Formula  Case  Functional  Remark  Segregation energy from a substitutional site in bulk CuAl2 (negative if bound) [eV]
Ge substituting for Cu at the (211) twin boundary in θ-CuAl2  substituting for Cu 0.7 Å from the boundary plane, one solute atom per 0.74 nm²  DFT-r2SCAN  not checked against measurements  -0.19